{"formula": "α-cristobalite SiO2(101) with 4.9 Q³ silanols/nm²", "case": "C atom (in C4H10AlO4; bonded to H, O and 2 C) of the adsorbed product of the step O-AlMe(OiPr)* + O3 → O-Al(OiPr)(OOOMe)* (earlier: AlMe2(OiPr) monomer binds at O-H and loses Me as CH4), adsorbed at an areal density of 0.61/nm²", "xc": "HSE06 ΔSCF on r²SCAN+rVV10 geometries", "remark": "its lab check passed, but had no case like this; the product may have lower forms", "E_B(C 1s) (adsorbate-free surface E_vac = 0, calibrated to one experimental line) [eV]": 292.00}